{"compound": "Mg2Pd5P2", "space_group": "P4/mmm, no. 123", "system": "point defect Ag_Pd (14-fold site), 1 out of 20", "method": "PBEsol", "substitution energy [eV]": 0.66}
{"compound": "Ba2Nb5O9", "space_group": "P4/mmm, no. 123", "system": "point defect Hf_Ba, 1 out of 4", "method": "HSE06", "substitution energy [eV]": 5.14}
{"compound": "wurtzite-stannite copper cadmium germanium sulfide", "system": "point defect Ga_Ge, 1 out of 4", "method": "LDA", "remark": "doubtful: it includes the strain energy of another functional's geometry", "substitution energy [eV]": -0.64}
{"compound": "HgCN2", "space_group": "P21/c", "system": "Sb substituting for Hg, 1 in 8", "method": "HSE06", "remark": "doubtful: it includes the strain energy of another functional's geometry", "substitution energy [eV]": 1.17}
{"compound": "CeNi2Al3", "space_group": "P6/mmm, no. 191", "system": "point defect Sr_Ce, 1 out of 6", "method": "PBEsol", "substitution energy [eV]": 1.22}
{"compound": "YAu2Ga2", "space_group": "Cmme, no. 67", "system": "point defect Cd_Ga (4-fold site), 1 out of 12", "method": "SevenNet-l3i5 (machine-learned potential)", "remark": "doubtful: it relaxed to a cell whose proportions differ from the given one's by over 8%", "substitution energy [eV]": 0.44}
{"compound": "2H-WSe2", "space_group": "P63/mmc", "system": "C substituting for Se, 1 in 16", "method": "r2SCAN+D3(BJ)", "substitution energy [eV]": 3.11}
{"compound": "ScFe2Al4", "space_group": "I4/mmm, no. 139", "system": "point defect Ge_Al, 1 out of 16", "method": "HSE06", "substitution energy [eV]": 0.13}
{"compound": "TiV4W", "space_group": "F-43m", "system": "Cr substituting for W, 1 in 4", "method": "PBEsol", "substitution energy [eV]": 1.07}
{"compound": "CaV2O5", "space_group": "Pmmn, no. 59", "system": "point defect Ir_V, 1 out of 8", "method": "PBEsol", "substitution energy [eV]": 6.60}
{"compound": "Ir5Ge7", "space_group": "I4mm, no. 107", "system": "point defect Ru_Ir (5-fold site), 1 out of 15", "method": "LDA", "remark": "doubtful: it includes the strain energy of another functional's geometry", "substitution energy [eV]": 0.32}
{"compound": "Na2H4NiSe2O10", "space_group": "P-1, no. 2", "system": "point defect P_O (site 4 of 5), 1 out of 20", "method": "PBEsol", "substitution energy [eV]": 4.58}
{"compound": "Mn13Fe3", "space_group": "Amm2, no. 38", "system": "point defect Zn_Fe (next to 2 Fe and 10 Mn), 1 out of 6", "method": "r2SCAN+rVV10", "remark": "doubtful: the cells may be in different spin or electronic states, so their differences needn't come from the stated change", "substitution energy [eV]": -0.72}
{"compound": "CdHgOSe", "space_group": "Pca2_1, no. 29", "system": "point defect Cu_Hg, 1 out of 8", "method": "PBEsol", "substitution energy [eV]": 0.46}
{"compound": "stannite CCdTS", "space_group": "I-42m, no. 121", "system": "point defect Bi_Cu, 1 out of 8", "method": "PBEsol", "substitution energy [eV]": 2.08}
{"compound": "2H-niobium disulphide", "system": "point defect La_Nb, 1 out of 8", "method": "r2SCAN+D3(BJ)", "remark": "doubtful: it includes the strain energy of another functional's geometry", "substitution energy [eV]": 0.86}
{"compound": "ordered Cd0.2Zn0.8O", "space_group": "I-4, no. 82", "system": "point defect P_O (next to 1 Cd and 3 Zn), 1 out of 15", "method": "r2SCAN", "substitution energy [eV]": 4.53}
{"compound": "Pt2In3", "space_group": "P-3m1, no. 164", "system": "point defect Au_Pt, 1 out of 18", "method": "PET-MAD-S 1.6 (machine-learned potential)", "substitution energy [eV]": 0.93}
{"compound": "MnNi6Ga", "space_group": "P4/mmm, no. 123", "system": "point defect Cu_Ni (next to 4 Mn and 8 Ni), 1 out of 24", "method": "PET-OMat-S (machine-learned potential)", "substitution energy [eV]": 0.16}
{"compound": "Ca2InGaN2", "space_group": "P4mm, no. 99", "system": "point defect Y_Ca (site 1 of 2), 1 out of 8", "method": "r2SCAN", "substitution energy [eV]": -1.64}
{"compound": "MnCoPtZn", "space_group": "F-43m, no. 216", "system": "point defect Ga_Co, 1 out of 8", "method": "PBEsol", "substitution energy [eV]": -0.19}
{"compound": "Co2HfSi2", "space_group": "I4/mmm, no. 139", "system": "point defect Nb_Si, 1 out of 10", "method": "SevenNet-0 (machine-learned potential)", "substitution energy [eV]": 2.57}
{"compound": "Cu2Sn", "space_group": "P4/nmm, no. 129", "system": "point defect Ga_Sn, 1 out of 8", "method": "HSE06", "substitution energy [eV]": 0.15}
{"compound": "GeSi5", "space_group": "Pmn2_1, no. 31", "system": "point defect N_Ge, 1 out of 4", "method": "LDA", "substitution energy [eV]": 0.49}
{"compound": "V2Al3", "space_group": "P4/m, no. 83", "system": "point defect Cd_Al (next to 6 Al and 6 V), 1 out of 18", "method": "mBEEF", "remark": "doubtful: it includes the strain energy of another functional's geometry", "substitution energy [eV]": 1.04}
{"compound": "Ca2In3", "space_group": "Fdd2", "system": "Mg substituting for In (site 1 of 2), 1 in 18", "method": "HSE06", "substitution energy [eV]": 0.60}
{"compound": "ordered Mg0.2Zn0.8", "space_group": "C2/m, no. 12", "system": "point defect In_Zn (site 1 of 2), 1 out of 24", "method": "PBEsol", "remark": "doubtful", "substitution energy [eV]": 0.16}
{"compound": "Ag2HgSe2", "space_group": "P-1, no. 2", "system": "point defect Au_Ag, 1 out of 14", "method": "PBEsol", "substitution energy [eV]": 0.00}
{"compound": "ZrSnS4", "system": "point defect Bi_Sn in a sheet, 1 out of 6", "method": "GAM", "remark": "doubtful: it includes the strain energy of another functional's geometry", "substitution energy [eV]": 0.91}
{"compound": "Hf2GeSb", "space_group": "R3m, no. 160", "system": "point defect Ga_Sb, 1 out of 13", "method": "HSE06", "substitution energy [eV]": 1.77}
{"compound": "zinc-blende aluminium phosphide", "space_group": "F-43m, no. 216", "system": "point defect Ir_Al, 1 out of 27", "method": "r2SCAN", "remark": "doubtful", "substitution energy [eV]": 2.58}
{"compound": "Hf2TiN3", "space_group": "P2_1/m, no. 11", "system": "point defect C_N (next to 5 Hf and 1 Ti), 1 out of 12", "method": "MACE-MPA-0 (machine-learned potential)", "substitution energy [eV]": 1.27}